Computed values

B11 ZrAg(0 0 1) (19.6 Å film) was studied in DFT (PBEsol), where its computed band gap equals 0.00 eV.
Y2Ni2BiSb(11-20) in R3m (6.7 Å film) was studied in DFT (PBEsol), where its work function Φ equals 3.77 eV.
Within vdW-DF-C09, PtPdGeSi in Pmc21 is found to have a D(E) averaged from about 0.2 eV below to about 0.2 eV above EF of 0.240 states/eV per atom.
A substitutional Zr impurity at the Y site in YRu2Si2 in I4/mmm (1 in 5) was studied in WC (remark: doubtful: it includes the strain energy of another functional's geometry), where its energy of substitution equals 0.70 eV.
Zr2TaTiSi8 in Cm was studied in SCAN (remark: doubtful: it includes the strain energy of another functional's geometry), where its ZrTiSi4–ZrTaSi4 mixing energy (Amm2 endmembers as reference) equals -5.868 meV per atom.
Within DFT (PBE), SnPbSTe(0 1 0) in Cm (8.8 Å film) is found to have an average nearest-neighbor distance of 2.765 angstrom, a distance between the top and bottom atomic planes of the slab of 6.830 angstrom and a shortest interatomic contact of 2.626 angstrom.
Within DFT (PBE), YInAlN3 in P3m1 is found to have a cell parameter a of 3.263 angstrom and a unit cell dimension c of 7.865 angstrom.
Experiment gives bulk RbCl (rock salt, Fm-3m) a band gap of 8.5 eV (mostly low-temperature values). Within HSE06 hybrid DFT, rock-salt RbCl(0 0 1) (6.5 Å film) is found to have a computed band gap of 5.92 eV.